First-principles data

| compound | symmetry | case | functional | remark | result |
|---|---|---|---|---|---|
| Mo3Ni | Pm-3n | - | HISS | - | Poisson's ratio (Voigt–Reuss–Hill average) 0.322; vL (polycrystal) 6.598 km s⁻¹; S-wave velocity of the polycrystalline material 3.380 km s⁻¹; elastic-constant Debye temperature TD 467.9 K |
| NbCuZn | Cmcm | - | GGA-PBEsol | - | vL (polycrystal) 5.438 km s⁻¹; S-wave velocity of the polycrystalline material 2.741 km s⁻¹; elastic-constant Debye temperature TD 377.8 K |
| V5Au | Cmmm | - | r²SCAN | - | density of states within about 0.2 eV of the Fermi energy 0.867 states/eV per atom |
| Hf2Pd3Ag | P4mm | - | BEEF-vdW | - | density of states within about 0.2 eV of the Fermi energy 0.379 states/eV per atom |
| PdNi2Al | P4/mmm | at 5 GPa | HSE | - | magnetic moment 0.32 μB per atom |
| MgPb2SSe2 | P-3m1 | - | r²SCAN | - | electron band mass 0.27 mₑ |
| Pd3PtS8 | P-3m1 | - | rVV10 | - | atomic volume 18.5 Å3/atom |
| Rb2LaBiTe3S | Pm | - | GGA-PBEsol | doubtful | electron band mass 0.28 mₑ |